DFT results

Compound; Space group; System; Theory; Remark; Result
B6Ba2MgO12; R-3, no. 148; lanthanum substituting for barium; r2SCAN with HSE06 band edges; -; "charge-state transition level (-/+) referenced to the VBM 5.45 eV; charge-state transition level (-/+) under the CBM 1.75 eV; charge-state transition level (3-/-) referenced to the VBM 6.20 eV; charge-state transition level (3-/-) under the CBM 1.00 eV"
Ag3Ge3P6Sn2(110) surface; I-43m, no. 217; top layer 2 Ag, then Ge2P3, from the bulk band edges; HSE06; -; ionisation energy 4.8 eV
cubic BaBiO3(211) surface; Fm-3m, no. 225; top layer a half-occupied layer of O, then BaBiO; r²SCAN; -; half the trace of the surface stress tensor (tensile positive) 0.9 N/m
monoclinic O2Zr; -; titanium substituting for zirconium; HSE06; -; "magnetic moment (q = +1) 1 μ_B; magnetic moment (q = 0) 0 μ_B; magnetic moment (q = -1) 1 μ_B; magnetic moment (q = -2) 2 μ_B"
ClCu3S3Te(11-20) surface; R3m, no. 160; top layer a half-occupied layer of S, then Cu; r²SCAN; -; half the trace of the surface stress tensor (tensile positive) -0.3 N/m
CuPSe5Ti; P-1, no. 2; native selenium interstitial, under the most favorable growth conditions for the defect; r2SCAN+rVV10 with HSE06 band edges; -; defect formation energy at mid-gap 1.35 eV
Bi; I4/mmm, no. 139; -; r2SCAN+rVV10; -; ΔE_f 0.1 eV/atom
Al2MnTe4(001) surface; I-42m, no. 121; top layer a half-occupied layer of Mn, then 2 Te, from the bulk band edges; HSE06; -; ionisation energy 6.2 eV
AgCuIn2S4; I-42m; Ag vacancy; r2SCAN with HSE06 band edges; -; "charge-state transition level (-/0) referenced to the VBM 0.08 eV; charge-state transition level (-/0) under the CBM 1.00 eV"
Ta4Co5As5; I-4; Co vacancy, site 8g at 0.11 0.71 0.49, in the growth that favours it most; r2SCAN with HSE06 band edges; -; "formation energy (charge +1, Fermi level at VBM) -0.05 eV; formation energy (charge 0, Fermi level at VBM) 1.44 eV; formation energy (charge -1, Fermi level at VBM) 3.10 eV"
rutile GeO2; P42/mnm; Ga on Ge's site next to a vacancy of O; PBE0; -; "complex binding energy (Ga_Ge[-] + V_O[2+] ⇌ (Ga_Ge-V_O)[+], isolated defects minus complex) 1.08 eV; complex binding energy (Ga_Ge[-] + V_O[0] ⇌ (Ga_Ge-V_O)[-], isolated defects minus complex) 0.35 eV"
FHMgO(001) surface; Pnma, no. 62; top layer H, then a half-occupied layer of F, O and 2 Mg; r²SCAN; -; H surface-atom displacement along the outward normal, referenced to the slab center -0.01 angstrom
Ga2O6Sr3(103) surface; I4/mmm, no. 139; top layer O, then Sr, from the bulk band edges; r²SCAN; -; ionisation energy 5.3 eV
As4Fe; C2221, no. 20; oxygen substituting for arsenic, growth environment most conducive to this defect, lattice site 8c (0.22, 0.48, 0.7); r2SCAN with HSE06 band edges; -; formation energy (charge -1, Fermi level at VBM) 2.92 eV
ThPtIn; P-62m; -; r²SCAN; -; cell volume per atom 23 Å³ per atom
wurtzite-stannite CdCu2GeSe4; -; hydrogen interstitial, under the most favorable growth conditions for the defect; r2SCAN with HSE06 band edges; -; "formation energy (charge +1, Fermi level at VBM) 1.08 eV; formation energy (charge -1, Fermi level at VBM) 2.64 eV"
Ru2ScTa(001) surface; P4/mmm, no. 123; top layer a half-occupied layer of Sc, then Ru; r²SCAN; -; Sc surface-atom displacement along the outward normal, referenced to the slab center -0.17 angstrom
Bi2INdO4; P4/mmm, no. 123; iodine-site vacancy, under the most favorable growth conditions for the defect; r2SCAN with HSE06 band edges; -; defect formation energy at mid-gap -0.53 eV
AsPRu; Pmn21, no. 31; oxygen substituting for phosphorus, under the most favorable growth conditions for the defect; r2SCAN with HSE06 band edges; -; formation energy (charge +1, Fermi level at VBM) 1.98 eV
BaGaNi2(10-14) surface; R-3m, no. 166; top layer Ni, then BaGa; r²SCAN; -; Ni surface-atom displacement along the outward normal, referenced to the slab center -0.47 angstrom
Cu2MgS4Si; I-42m, no. 121; manganese substituting for magnesium; r2SCAN with HSE06 band edges; Its formation energy is below zero at every Fermi level, so either the crystal takes up this defect in bulk, or a competing phase that would limit it isn't listed; "number of singly occupied orbitals in the 0 charge state 5; number of singly occupied orbitals in the -1 charge state 4"
L12 IrMn3; Pm-3m, no. 221; Cr in dilute solid solution; r²SCAN; "it replaces Mn; with a chemical potential of -0.23 eV for the replaced atom"; heat of solution with respect to the pure elemental solute -0.10 eV
MgZnSe2; R3m; Al on Zn's site; HSE06; -; "charge-state transition level (0/+) referenced to the VBM 2.73 eV; charge-state transition level (0/+) under the CBM 0.04 eV"
zircon-type O4SiZr; I41/amd, no. 141; vacancy-assisted diffusion of substitutional chlorine on oxygen sites, 3+ charge state; r²SCAN; -; "3D migration energy barrier E_m 3.37 eV; highest solute-jump saddle-point energy E_sp 3.21 eV"